Computed values

BiTeCl (P6_3mc, no. 186), O substitutional on Cl, sublattice concentration 1/8 by PBE+D3(BJ) -> length of lattice vector a 4.221 Å, unit cell dimension c 12.28 Å, mean dopant–neighbour distance over the 3 closest atoms 2.318 Å, relative change in mean atomic volume -2.402 %
TaNbC (P2/m, no. 10), O substitutional on C (next to 4 Nb and 2 Ta), sublattice concentration 1/8 by PBEsol -> length of lattice vector a 4.908 Å, length of lattice vector b 3.104 Å, unit cell dimension c 5.383 Å, mean dopant–neighbour distance over the 6 closest atoms 2.206 Å, relative change in mean atomic volume -0.348 %
Cu2NiSnSe4 (I-4), Al substituting for Sn, 1 in 4 by PBEsol -> length of lattice vector a 5.503 Å, unit cell dimension c 11.15 Å, mean dopant–neighbour distance over the 4 closest atoms 2.423 Å, relative change in mean atomic volume -1.623 %
YNbO4 (P21) by PBE -> length of lattice vector a 5.249 Å, length of lattice vector b 5.223 Å, unit cell dimension c 5.430 Å, volumetric mass density 5.542 g/cm^3, average distance from each atom to its closest neighbor 2.017 Å, lattice angle β of the conventional cell 98.36 ° [expt.: YNbO4 (C2/c): density 5.52 g/cm³]
CsLiTeO4 (I-4, no. 82) by PBE -> length of lattice vector a 6.034 Å, unit cell dimension c 8.210 Å
nevskite (BiSe) by PBE+D3(BJ) -> length of lattice vector a 4.220 Å, unit cell dimension c 22.63 Å [expt.: a = 5.99 Å (298 K)]
LuAlO3 (R32, no. 155) by LDA -> length of lattice vector a 5.215 Å, unit cell dimension c 13.64 Å
GaAl2N3 (P3m1, no. 156), S substitutional on N (next to 4 Al), sublattice concentration 1/12 by PBEsol -> length of lattice vector a 3.182 Å, unit cell dimension c 7.789 Å, mean dopant–neighbour distance over the 4 closest atoms 2.253 Å, relative change in mean atomic volume 5.568 %